With r²SCAN on HSE06 geometries, we obtain for the N$_\text{O}$-H$_\text{i}$ complex in theta-Al$_{2}$O$_{3}$ (charge +1, spin 1/2, on the O site with 3 Al at a mean 1.79 Å, about C1 symmetry, nucleus: Al with 5 O at 1.87 to 2.03 Å and 1 N at 1.91 Å, 1.91 Å from the atom with the most spin) (remark: this charge is never the stable one; the isotropic part lacks core polarization) an isotropic hyperfine parameter a for ²⁷Al of -30.0 MHz and a b(²⁷Al) = (A$_{∥}$ − A$_{iso}$)/2 of 0.64 MHz.
Calculations on the Ga$_\text{Al}$-Hf$_\text{Al}$ complex in wurtzite AlN (charge 0, spin 1/2, about C1 symmetry, nucleus: Al with 4 N at 1.87 to 1.89 Å, 3.27 Å from the atom with the most spin) with PBEsol on HSE06 geometries (remark: the isotropic part lacks core polarization) yield an isotropic hyperfine parameter a for ²⁷Al of 42.4 MHz and a b(²⁷Al) = (A$_{∥}$ − A$_{iso}$)/2 of 1.31 MHz.